c-elemental silicon, Cd_i, net spin moment: 1 μB for charge +1, 0 μB for charge 0, metastable defect configuration for charge +1
functional: r²SCAN
remark: one charge is never the lowest (negative U); one charge would lose its carrier to a band; from an extrapolated curve; such values missed their lab check
structural relaxation energy of the q = +1 state from the atomic positions of the q = 0 state: 0.20 eV